Computed values

- ScPdP (P-62m, No. 189): vdW-DF2 formation energy -1.0 eV/atom
- Ag$_{2}$ZnSnS$_{3}$Se (Cm, No. 8): PET-OMAD-S+D3(BJ) (machine-learned potential) formation energy -0.4 eV/atom
- Cd$_{3}$NCl$_{2}$I (Pm, No. 6): HSE06 (remark: doubtful: it includes the strain energy of another functional's geometry) formation energy -0.5 eV/atom
- BaCuGe$_{3}$ (I4mm, No. 107): optPBE-vdW formation energy -0.4 eV/atom
- In$_{5}$P$_{3}$S$_{3}$ (Pmm2, No. 25): PBEsol+D3(BJ) (remark: doubtful: it includes the strain energy of another functional's geometry) formation energy -0.3 eV/atom
- Pb6SnSe7 (R-3m): PET-MAD-S 1.6 (machine-learned potential) formation energy -0.6 eV/atom
- LiAgB$_{2}$Te$_{4}$ (I-4, No. 82): GGA-PBEsol formation energy 0.0 eV/atom
- YScCd (I4mm, No. 107): OFR2 formation energy -0.2 eV/atom
- BeZn4Se3Te2 (Imm2): GGA-PBEsol formation energy -0.5 eV/atom
- CoSb$_{2}$ (I4/mcm, No. 140): MS-B86bl formation energy 0.1 eV/atom; vs experiment: CoSb2 (P21/c): formation enthalpy = -54 kJ/mol (298 K)
- Ti3NbC3N (Amm2): SevenNet-l3i5 (machine-learned potential) formation energy -1.0 eV/atom
- Sr4GeSn (R-3m): HSE06 (remark: doubtful: it includes the strain energy of another functional's geometry) formation energy -0.6 eV/atom
- Nb3TiMo4 (P4/mmm): PET-OMat-S (machine-learned potential) formation energy -0.1 eV/atom
- IrRhPt$_{10}$ (I4/mmm, No. 139): optB88-vdW formation energy 0.0 eV/atom
- TaCoRh$_{2}$ (P4/mmm, No. 123): GGA-PBEsol formation energy -0.5 eV/atom
- LiTaNb$_{2}$O$_{8}$ (Cm, No. 8): r2SCAN+D3(BJ)-ATM (remark: doubtful: it includes the strain energy of another functional's geometry) formation energy -2.9 eV/atom
- NbMo (Pm-3m): LDA formation energy -0.1 eV/atom
- Ti3Ni2Zn3 (P-62m): GGA-PBEsol formation energy -0.3 eV/atom
- Ba$_{2}$AlBiO$_{6}$ (Fm-3m, No. 225): PBEsol+D3(BJ) (remark: doubtful: it includes the strain energy of another functional's geometry) formation energy -2.4 eV/atom
- CuSiP$_{2}$ (P-4m2, No. 115): revTPSS formation energy -0.1 eV/atom
- Pb$_{4}$SnTe$_{5}$ (I4/mmm, No. 139): GGA-PBEsol formation energy -0.4 eV/atom
- AlRuGa (Cmcm, No. 63): r2SCAN+SOC formation energy -0.6 eV/atom
- RuCo3Ni2 (P3m1): GGA-PBEsol formation energy 0.1 eV/atom
- Ta$_{2}$ZnAl (I4/mmm, No. 139): r²SCAN formation energy -0.1 eV/atom
- Sc2HfO4 (Cmmm): r²SCAN formation energy -3.3 eV/atom
- TiTa$_{2}$W$_{3}$ (P-3m1, No. 164): HSE06 (remark: doubtful: it includes the strain energy of another functional's geometry) formation energy 0.0 eV/atom
- MoVTe$_{4}$ (P-6m2, No. 187): SCAN (remark: doubtful: it includes the strain energy of another functional's geometry) formation energy -0.3 eV/atom
- Pb2Hg2STe3 (R3m): LDA (remark: doubtful: it includes the strain energy of another functional's geometry) formation energy -0.1 eV/atom
- CaGa$_{3}$Al (I4mm, No. 107): HSE06 (remark: doubtful: it includes the strain energy of another functional's geometry) formation energy -0.3 eV/atom
- CdZn$_{4}$Se$_{2}$Te$_{3}$ (R3m, No. 160): PBEsol+D3(BJ) (remark: doubtful: it includes the strain energy of another functional's geometry) formation energy -0.4 eV/atom
- YHfZr$_{2}$ (P4/mmm, No. 123): r²SCAN formation energy 0.2 eV/atom
- IrCuAl$_{2}$ (P-6m2, No. 187): vdW-DF2 (remark: doubtful: it includes the strain energy of another functional's geometry) formation energy -0.3 eV/atom